Simulation summary

We ran r2SCAN+rVV10 on a single tungsten adatom on Cu(111) whose surface layer is a quarter Zr (remark: the added element's arrangement is assumed) and found that its shortest distance to an Cu atom at the transition state of the lowest-barrier hop is 2.31 Å, its height above the topmost atom of the clean surface at the saddle point of the lowest-barrier hop is 1.30 Å, its Bader charge at the transition state of the lowest-barrier hop is -0.49 e and its unsigned Hirshfeld spin moment of the adatom in the transition state for the easiest hop is 0.00 Bohr magnetons.